DFT results

| Formula | Space group | Case | Theory | Remark | Result |
|---|---|---|---|---|---|
| a free-standing (001) film of 2 cation layers cut from tetragonal (P42/nmc) HfO2 | - | indexed on a 3.6 × 3.6 × 5.2 Å cell, with 2 × (O replaced by 2 F) on each face per 25 Å² cell | r2SCAN+rVV10 | not checked against measurements; the film left that phase as it relaxed, and what it became depends on the search | mean cation Bader charge in cation layer 1 (counted from the surface, mean of both faces) 2.77 e |
| alpha-quartz SiO2 | P3221 | H_i-Ge_Si complex, charge 0, spin 1/2, about C1 symmetry, nucleus: Ge with 3 O at 1.74 to 1.80 Å, part of the defect and with the most spin | HSE06 | this charge is never the stable one | quadrupole coupling eQVzz/h of ⁷³Ge -15.8 MHz; field-gradient asymmetry η 0.62; net spin on the atom (in its Voronoi cell) 0.538 electrons; net s spin on the atom (in its PAW sphere) 0.204 electrons; net p spin on the atom (in its PAW sphere) 0.178 electrons; net d spin on the atom (in its PAW sphere) 0.009 electrons |
| H2O impurity (one molecule, intact or as two OH) in underdense amorphous InGaZnO4 (4.75 g/cm³) | - | at a site beside a void where it rests at charge 0 as two hydroxyls, with O bonded to In at 2.08 Å, In at 2.10 Å, and O bonded to In at 2.03 Å, Fermi level at the conduction band minimum, against water vapour | DD-PBE0 | a learned potential made the glass; not checked against measurements, and a related check on crystals missed; without dispersion; one site in one model | formation energy (charge 0) -1.71 eV |
| MoOCl4* + SiH3* → MoOCl3* + SiH3Cl* on Mo(110) | - | - | rev-vdW-DF2 | this method puts whole depositions too far uphill | reaction energy (each species adsorbed separately) -0.07 eV |
| cubic W | Im-3m | free-standing 2.92 nm thick (110) film, 13 ML, T = 300 K, I ∥ [1-1-1], atomic-sphere projection | r²SCAN | - | share of the ballistic conductance (layer 1 from the top) 13.9 %; share of the ballistic conductance (layer 2 from the top) 6.6 %; share of the ballistic conductance (layer 3 from the top) 6.9 %; share of the ballistic conductance (layer 4 from the top) 6.5 %; share of the ballistic conductance (layer 5 from the top) 6.4 %; share of the ballistic conductance (layer 6 from the top) 6.3 % |
| tetragonal (P42/nmc) HfO2 with Gd on 12.5% of the cation sites, Ti on 6.25% of the cation sites and compensating vacancies on 3.12% of the O sites | - | stress-free, one quasi-random Hf26Gd4Ti2O62 cell | HSE06 on r2SCAN+rVV10 geometries | not checked against measurements; the polar phase is strongly distorted; the tetragonal cell is distorted, and is tetragonal only on average; nearer to cubic than to tetragonal; 4f levels left out | highest filled level relative to the polar Pca21 phase's (aligned at the anions) -0.07 eV; lowest empty level relative to the polar Pca21 phase's (aligned at the anions) 0.05 eV |
| amorphous MoO3 surface (4.1 OH nm⁻²) representing the native oxide on Mo relative to the amorphous SiO2 surface (4.1 OH nm⁻²) | - | initial uptake of tricarbonyl(1,3-cyclohexadiene)ruthenium with no inhibitor, precursor pressure at the surface 10 Pa | transition-state theory on rev-vdW-DF2//r2SCAN+rVV10 (no better than guessing on published processes) | this method missed its lab check on sticking probabilities; first steps on ideal surfaces, not a film's selectivity; one patch of a glass that a learned potential made; the limits are for a further step that takes 1 s or no time; the slab has a lower form; this approach missed its lab check on selectivity; uptake on SiO2 may be too low; uptake on oxidised Mo is rough | lower limit of log10 of the uptake rate on oxidised Mo over that on SiO2 (150 °C) -3.2; lower limit of log10 of the uptake rate on oxidised Mo over that on SiO2 (250 °C) -2.6; lower limit of log10 of the uptake rate on oxidised Mo over that on SiO2 (350 °C) -2.2; upper limit of log10 of the uptake rate on oxidised Mo over that on SiO2 (150 °C) 7.7; upper limit of log10 of the uptake rate on oxidised Mo over that on SiO2 (250 °C) 8.0; upper limit of log10 of the uptake rate on oxidised Mo over that on SiO2 (350 °C) 6.5 |
| gaseous Ta(OEt)2 | - | name: diethoxotantalum | r2SCAN-D4//ωB97X-D3(BJ) | not checked against measurements; a ground state's spin is unsure | vertical ionization energy 6.54 eV; adiabatic ionization energy 6.34 eV; vertical electron affinity 0.13 eV; adiabatic electron affinity 0.20 eV; anion vertical detachment energy 0.28 eV |